Simulation summary

At the DFT (r2SCAN) level, Mg2Ga2Al in P4/mbm shows an average Bader volume of Mg of 7.0 Å3, an average Bader volume of Ga of 31.2 Å3 and an average Bader volume of Al of 18.0 Å3.

According to r²SCAN+rVV10, Zn3PCl3 in Pm has an average Bader volume of Zn of 14.3 Å3, an average Bader volume of P of 27.2 Å3 and an average Bader volume of Cl of 31.2 Å3.

At the DFT (r2SCAN) level, CaB2O2(OH)4 in C2/c shows an average Bader volume of Ca of 12.1 Å3, an average Bader volume of H of 1.9 Å3, an average Bader volume of B of 1.2 Å3 and an average Bader volume of O of 13.9 Å3.

According to DFT (r2SCAN), SnNi2Tb2 in P4/mbm, tetragonal has an average Bader volume of Tb of 17.0 Å3, an average Bader volume of Ni of 18.4 Å3 and an average Bader volume of Sn of 27.9 Å3.

According to DFT (r2SCAN), ZnGaON in Pca21 has an average Bader volume of Zn of 10.6 Å3, an average Bader volume of Ga of 9.1 Å3, an average Bader volume of O of 12.9 Å3 and an average Bader volume of N of 13.7 Å3.

According to r²SCAN+U+rVV10, PtMn2I8 in C2/m, monoclinic has an average Bader volume of Mn of 16.0 Å3, an average Bader volume of Pt of 18.9 Å3 and an average Bader volume of I of 45.0 Å3.

At the DFT (r2SCAN) level, CaPdPtIn in F-43m shows an average Bader volume of Ca of 11.6 Å3, an average Bader volume of Pd of 20.9 Å3, an average Bader volume of Pt of 25.1 Å3 and an average Bader volume of In of 18.0 Å3.

According to r²SCAN+U, CaFeVP4O14 in P1, triclinic has an average Bader volume of Ca of 12.9 Å3, an average Bader volume of Fe of 7.4 Å3, an average Bader volume of V of 8.0 Å3, an average Bader volume of P of 2.8 Å3 and an average Bader volume of O of 15.5 Å3.

At the DFT (r2SCAN) level, Zr2UCa3N6 in C2/m, monoclinic shows an average Bader volume of Ca of 12.0 Å3, an average Bader volume of U of 15.9 Å3, an average Bader volume of Zr of 11.5 Å3 and an average Bader volume of N of 15.0 Å3.

At the DFT (r2SCAN) level, GaSrLiP2 in C2/m, monoclinic shows an average Bader volume of Li of 3.3 Å3, an average Bader volume of Sr of 20.1 Å3, an average Bader volume of Ga of 15.5 Å3 and an average Bader volume of P of 33.0 Å3.

According to DFT (r2SCAN), La2Ni3As4 in P-4m2 has an average Bader volume of La of 20.9 Å3, an average Bader volume of Ni of 13.3 Å3 and an average Bader volume of As of 21.6 Å3.

According to r²SCAN+rVV10, H3O2 in C2/c has an average Bader volume of H of 1.6 Å3 and an average Bader volume of O of 16.7 Å3.

According to DFT (r2SCAN), Cs2GeP4O13 in P-1, triclinic has an average Bader volume of Cs of 36.1 Å3, an average Bader volume of Ge of 5.8 Å3, an average Bader volume of P of 2.9 Å3 and an average Bader volume of O of 16.2 Å3.

According to DFT (r2SCAN), BiAg2F5 in Pnma, orthorhombic has an average Bader volume of Ag of 17.7 Å3, an average Bader volume of Bi of 15.8 Å3 and an average Bader volume of F of 12.6 Å3.

At the DFT (r2SCAN) level, Ag15Mg2Sr2 in R-3m, rhombohedral shows an average Bader volume of Sr of 20.1 Å3, an average Bader volume of Mg of 8.8 Å3 and an average Bader volume of Ag of 21.8 Å3.

According to DFT (r2SCAN), Sn5In2Mg in Imm2, orthorhombic has an average Bader volume of Mg of 9.0 Å3, an average Bader volume of In of 25.5 Å3 and an average Bader volume of Sn of 30.0 Å3.

According to DFT (r2SCAN), Sn2ZnCuBa2 in P-6m2, hexagonal has an average Bader volume of Ba of 30.0 Å3, an average Bader volume of Cu of 23.7 Å3, an average Bader volume of Zn of 24.3 Å3 and an average Bader volume of Sn of 39.2 Å3.

According to r²SCAN+rVV10, H2Te in P21/m has an average Bader volume of H of 9.7 Å3 and an average Bader volume of Te of 37.7 Å3.

At the r²SCAN+rVV10 level, U3Na2Po6 in C2/m, monoclinic shows an average Bader volume of Na of 10.2 Å3, an average Bader volume of U of 25.0 Å3 and an average Bader volume of Po of 51.2 Å3.

According to DFT (r2SCAN), Cr2Ti4Ge5 in Ibam, orthorhombic has an average Bader volume of Ti of 11.0 Å3, an average Bader volume of Cr of 11.7 Å3 and an average Bader volume of Ge of 19.9 Å3.

At the DFT (r2SCAN) level, Ni5Co2Fe2 in C2/m, monoclinic shows an average Bader volume of Fe of 10.4 Å3, an average Bader volume of Co of 10.9 Å3 and an average Bader volume of Ni of 11.1 Å3.

According to DFT (r2SCAN), CaGeF4 in Amm2, orthorhombic has an average Bader volume of Ca of 11.8 Å3, an average Bader volume of Ge of 14.7 Å3 and an average Bader volume of F of 14.4 Å3.

According to r²SCAN+U, Ti3K5F14 in P4/mnc, tetragonal has an average Bader volume of K of 19.6 Å3, an average Bader volume of Ti of 8.0 Å3 and an average Bader volume of F of 16.1 Å3.

According to r²SCAN+rVV10, K3I2Br in P-3m1, trigonal has an average Bader volume of K of 22.6 Å3, an average Bader volume of I of 61.4 Å3 and an average Bader volume of Br of 49.9 Å3.